First-principles data

r2SCAN predicts that Sc2RuGa8 (space group P4/mmm) has a mean interband ε″ (800–2500 nm) of 41. r²SCAN+U predicts that Ag2UBr6 (space group #148) has a Nv at 300 K of 3.5e+20 per cm³, an energy offset ΔE to the next same-spin valence band of 0.18 eV and an absolute energy difference between the majority- and minority-spin VBMs of 0.28 eV. r²SCAN+U+rVV10 gives Li2TlMnCl6 (space group P-1) a net magnetic moment μ of 0.4 Bohr magnetons per atom. r²SCAN shifted to the HSE06 gap gives LaZr9O20 (space group #1) a static refractive index n(0) of 2.18, a high-frequency dielectric constant of 4.74, an index of refraction at 589 nm of 2.28, a long-wavelength birefringence of 0.170, a birefringence value (Δn) at λ = 589 nm of 0.288 and a direct absorption onset at α = 1 μm⁻¹ of 2.37 eV. r2SCAN predicts that Nb6WIn (space group Pm-3) has a cell volume per atom of 18 Å³/atom. r2SCAN predicts that BaAu4Ga2Al (space group #166) has a DOS(EF) (with SOC) of 0.30 per eV per atom. r2SCAN predicts that La5AuGe3 (space group #189) has an enthalpy of formation of -0.8 eV atom⁻¹. r2SCAN predicts that La2RhAl7 (space group #115) has a nearest-neighbour Al–Al distance of 2.54 Å, a shortest Rh–Al distance of 2.54 Å and a shortest La–Al distance of 3.26 Å.